Crystal; Symmetry; Case; Theory; Remark; Density of states at the Fermi level [states/(eV atom)]
ZrN; Fm-3m; free-standing 3.04 nm thick (111) film, 23 atomic layers, both faces Zr-terminated; RPBE on rescaled r2SCAN geometries; "functionals differ widely on its moments; another spin state competes"; 0.405